Simulation summary

Calculations on In3Al2GaP3As3 [Cm] with HSEsol (remark: doubtful: it includes the strain energy of another functional's geometry) yield an excess enthalpy over a mechanical mixture of R3m InAlPAs and R3m InGaPAs of 0.126 meV per atom.